Compound	Space group	System	Method	Remark	Result
wurtzite BeO	P63mc	B on Be's site next to F on O's site, in its lowest form at each charge	HSE06 hybrid DFT	not checked against measurements	charge-state transition level (0/+) referenced to the VBM 6.17 eV; linear pressure coefficient of ε(+1/0) − E_VBM 14 meV/GPa; d[EC − ε(+1/0)]/dP 36 meV/GPa
diamond cubic Si	-	defect pair of substitutional Ge and substitutional Se, net spin 0 μB at charge +2 and 1 μB at charge +1	HISS	this method missed its lab check	charge-state transition level (+/2+) referenced to the VBM 0.82 eV; charge-state transition level (+/2+) under the CBM 0.60 eV
monoclinic HfO2	-	defect pair of a Sr dopant on a Hf site and the O vacancy, on the O site with 3 Hf neighbours at a mean 2.08 Å, net spin 0 μB at charge 0 and 1 μB at charge -1	r2SCAN meta-GGA	this method missed its lab check	charge-state transition level (-/0) referenced to the VBM 3.55 eV; charge-state transition level (-/0) under the CBM 1.03 eV
MgAl2O4 spinel	-	P in an interstitial position	r²SCAN with HSE06 band edges	a lower state may be missing; the guest may have taken a host atom's site; an unsure finite-size correction; the host's gap may be too narrow	charge-state transition level (3+/5+) referenced to the VBM 2.82 eV; charge-state transition level (3+/5+) under the CBM 4.36 eV
wurtzite ZnO	P6_3mc	Te dopant on an O site, net spin 0 μB at charge +2 and 1 μB at charge +1	DD-r²SCAN	-	charge-state transition level (+/2+) referenced to the VBM 1.08 eV; charge-state transition level (+/2+) under the CBM 2.27 eV
B-Nb2O5	-	Fe in an interstitial position	r²SCAN with HSE06 band edges	a lower state may be missing; less sure for a partly filled d or f shell; the host's gap is unsure	charge-state transition level (2+/3+) referenced to the VBM 2.65 eV; charge-state transition level (2+/3+) under the CBM 1.41 eV; charge-state transition level (+/2+) referenced to the VBM 3.41 eV; charge-state transition level (+/2+) under the CBM 0.65 eV; charge-state transition level (0/+) referenced to the VBM 3.72 eV; charge-state transition level (0/+) under the CBM 0.34 eV
interstitial Sr in amorphous SiBCN containing 8% H	-	mean over cells' lowest sites	HSE06 on r²SCAN geometries	not checked against measurements; the glass is a bond-switching model; the guest binds to a flaw of the glass in some cells; a charge between them is left out, as it didn't stay on the guest	charge-state transition level (0/2+) referenced to the VBM 1.18 eV
beta-Si3N4	-	defect pair of an Al dopant on a Si site and a C dopant on a Si site, net spin 0 μB at charge -1 and 1 μB at charge -2	DD-r²SCAN	the pair isn't bound at some charges	charge-state transition level (2-/-) referenced to the VBM 4.90 eV; charge-state transition level (2-/-) under the CBM 2.05 eV
ordered Mg0.5Zn0.5Se	P-4m2	Pd in an interstitial position, an ordered alloy	r²SCAN+rVV10 with HSE06 band edges	a lower state may be missing; less sure for a partly filled d or f shell; the host's gap may be too narrow	charge-state transition level (+/2+) referenced to the VBM 0.30 eV; charge-state transition level (+/2+) under the CBM 2.64 eV; charge-state transition level (0/+) referenced to the VBM 0.81 eV; charge-state transition level (0/+) under the CBM 2.13 eV
ordered Mg0.5Zn0.5O	Pmc2_1	P dopant on a Mg site, an ordered alloy	r²SCAN with HSE06 band edges	an unsure finite-size correction; the host's gap may be too narrow	charge-state transition level (+/3+) referenced to the VBM 3.12 eV; charge-state transition level (+/3+) under the CBM 0.75 eV
4H-SiC	-	defect pair of the C vacancy and H in an interstitial position, on the quasi-cubic site of C, net spin 1 μB at charge +2 and 0 μB at charge +1, in a metastable form at charge +2	HISS	one charge is never the lowest (negative U); this method missed its lab check	charge-state transition level (+/2+) referenced to the VBM 1.05 eV; charge-state transition level (+/2+) under the CBM 2.63 eV
wurtzite GaN	P6_3mc	defect pair of a Be dopant on a Ga site and a Zn dopant on a Ga site, net spin 1 μB at charge -1 and 0 μB at charge -2	HISS	the pair isn't bound at some charges; this method missed its lab check	charge-state transition level (2-/-) referenced to the VBM 1.44 eV; charge-state transition level (2-/-) under the CBM 2.62 eV
bixbyite In2O3	-	Ru dopant on an In site, on the In site with 6 O neighbours at a mean 2.18 Å, net spin 3 μB at charge +2 and 2 μB at charge +1	HSE06 hybrid DFT	-	charge-state transition level (+/2+) referenced to the VBM 1.34 eV; charge-state transition level (+/2+) under the CBM 1.27 eV
isolated Pd adatom on an unsupported GaS monolayer	-	-	r²SCAN+rVV10 with spin–orbit coupling	the same atoms are lower as another defect; such values missed their lab check	charge-state transition level (-/0) referenced to the VBM 2.45 eV; charge-state transition level (-/0) under the CBM 0.35 eV; CTL (0/-1) w.r.t. vacuum -4.04 eV
HfZrO4	Pc	interstitial N, net spin 1 μB at charge 0 and 0 μB at charge -1	DD-r²SCAN	-	charge-state transition level (-/0) referenced to the VBM 3.07 eV; charge-state transition level (-/0) under the CBM 3.26 eV
alpha-quartz SiO2	P3221	Sn on Si's site next to interstitial O, in its lowest form at each charge	r2SCAN meta-GGA	one charge would lose its carrier to a band; not checked against measurements	charge-state transition level (+/2+) referenced to the VBM -0.17 eV; linear pressure coefficient of ε(+2/+1) − E_VBM 49 meV/GPa; d[EC − ε(+2/+1)]/dP 44 meV/GPa
zinc-blende InP	F-43m	Pt dopant on an In site, in its lowest form at each charge	r2SCAN meta-GGA	the spin is unsure	charge-state transition level (0/+) referenced to the VBM 0.20 eV; linear pressure coefficient of ε(+1/0) − E_VBM -3 meV/GPa; d[EC − ε(+1/0)]/dP 89 meV/GPa
ordered GeSe0.75S0.25	P-1	Ir dopant on a Ge site, an ordered alloy, on the 2i site with 1 S + 2 Se neighbours at a mean 2.53 Å	HSE06 hybrid DFT	spin-orbit coupling matters here, and is left out; less sure for a partly filled d or f shell; a charge may not be stable	charge-state transition level (3-/2-) referenced to the VBM 1.21 eV; charge-state transition level (3-/2-) under the CBM 0.26 eV
ordered AlSb0.125As0.875	F-43m	Pd in an interstitial position, an ordered alloy	G0W0 from r²SCAN + r²SCAN relaxation energies	a lower state may be missing; less sure for a partly filled d or f shell; not converged with the cell's size; not checked against measurements	charge-state transition level (0/+) referenced to the VBM 0.22 eV
an extra W atom in amorphous TiO2	-	mean over cells' lowest sites	PBEsol on r²SCAN geometries	not checked against measurements; a learned potential made the glass; charge or spin leaves the guest in some cells; a charge between them is left out, as it didn't stay on the guest	charge-state transition level (4+/6+) referenced to the VBM 2.21 eV
ordered In0.5Al0.5P	P-4m2	Ni in an interstitial position	G0W0 from r²SCAN + r²SCAN relaxation energies	a lower state may be missing; less sure for a partly filled d or f shell; not converged with the cell's size; not checked against measurements	charge-state transition level (0/+) referenced to the VBM 0.88 eV
zinc-blende GaAs	-	C in an interstitial position, net spin 2 μB at charge 0 and 1 μB at charge -1	HISS	the spin is unsure; this method missed its lab check	charge-state transition level (-/0) referenced to the VBM 1.26 eV; charge-state transition level (-/0) under the CBM 0.46 eV
cubic GaP	-	Ir dopant on a Ga site, net spin 1 μB at charge +1 and 0 μB at charge 0	HISS	the spin is unsure; this method missed its lab check	charge-state transition level (0/+) referenced to the VBM 0.75 eV; charge-state transition level (0/+) under the CBM 1.80 eV
tetragonal rutile SnO2	-	Ag dopant on a Sn site, net spin 2 μB at charge -1 and 1 μB at charge -2	HISS	this method missed its lab check	charge-state transition level (2-/-) referenced to the VBM 3.12 eV; charge-state transition level (2-/-) under the CBM 0.93 eV
YAG (Y3Al5O12)	Ia-3d	Ce on Y's site	DD-RSH-CAM	a charge may not be stable; less sure for a partly filled d or f shell; the carriers may be the host's own; the host's gap may be too wide; not checked against measurements	charge-state transition level (-/0) referenced to the VBM 7.48 eV; charge-state transition level (-/0) under the CBM 0.60 eV
Pb2ZrTiO6	R3m	Ni dopant on a Ti site	r²SCAN with HSE06 band edges	less sure for a partly filled d or f shell; a charge may not be stable; the host's gap is unsure; this method missed its lab check	charge-state transition level (0/2+) referenced to the VBM 0.21 eV; charge-state transition level (0/2+) under the CBM 3.67 eV; charge-state transition level (-/0) referenced to the VBM 1.05 eV; charge-state transition level (-/0) under the CBM 2.83 eV; charge-state transition level (2-/-) referenced to the VBM 1.10 eV; charge-state transition level (2-/-) under the CBM 2.78 eV
alpha-Al2O3	R-3c	Zn on Al's site, net spin 2 μB at charge +1 and 1 μB at charge 0	DD-r²SCAN	-	charge-state transition level (0/+) referenced to the VBM 1.53 eV; charge-state transition level (0/+) under the CBM 8.62 eV
rhombohedral BaTiO3	R3m	Mo on Ti's site	HSE06 hybrid DFT	less sure for a partly filled d or f shell; the host's gap is unsure	charge-state transition level (+/2+) referenced to the VBM 2.60 eV; charge-state transition level (+/2+) under the CBM 1.56 eV
monoclinic ZrO2	P21/c	Cl on O's site next to interstitial F, in its lowest form at each charge	r2SCAN meta-GGA	one charge would lose its carrier to a band; not checked against measurements	charge-state transition level (-/0) referenced to the VBM 4.17 eV; linear pressure coefficient of ε(0/-1) − E_VBM 18 meV/GPa; d[EC − ε(0/-1)]/dP -17 meV/GPa